Calculated properties

Q: What does r2SCAN+rVV10 give for NF3 [Fd-3]?
A: The net spin moment is 0.00 μB per atom.

Q: What does r2SCAN give for xenotime-type LuPO4?
A: The net spin moment is 0.00 μB per atom.